Calculated properties

Q: What does r2SCAN give for an O atom (bonded to 4 In at 2.21 to 2.34 Å) in non-crystalline In–Ga–Zn oxide with [In]:[Ga]:[Zn] = 1:1:2 (non-defective cell, melt-quench realization 6) (remark: such values missed their lab check; a learned potential made the glass)?
A: The nuclear quadrupole coupling constant C_Q of ¹⁷O is 4.44 MHz and the EFG tensor asymmetry is 0.45.

Task: estimate the ωB97M-V/C-PCM//B3LYP-D4 result for the wet-etch reaction in which OH⁻(aq) splits the Si-Cl bond at a residual Cl site of SiO2 represented by the cluster Si(OSiH3)3-Cl (extra explicit H2O: 3, etchant: 1 mol/L, pathway: direct, no adduct) (remark: this method missed its lab check).
Answer: reactant-complex free energy at 25 °C, referenced to the free reactants 44.2 kJ mol⁻¹, Gibbs free energy of the transition state (Si–O formation, Si–Cl cleavage) relative to the separated reactants at 25 °C 46.4 kJ mol⁻¹ and free energy of the product complex with respect to the isolated reactants at 25 °C -112.1 kJ mol⁻¹